DFT results

| Crystal | Symmetry | Functional | ρ_calc [g cm⁻³] | Mean nearest-neighbour (NN) spacing [Å] | Cell parameter a [Å] | Unit cell dimension c [Å] | Mean Co-site bond distance (CN = 8) [Å] |
|---|---|---|---|---|---|---|---|
| InCoCu2Sn8 | I4/mmm | r2SCAN meta-GGA | 7.389 | 2.755 | 6.652 | 12.70 | 2.712 |